| Crystal | Symmetry | System | Functional | Adsorption energy of H by RPBE [eV] |
|---|---|---|---|---|
| NpPd$_8$ | No. 139 | (301) surface | RPBE | -0.42 |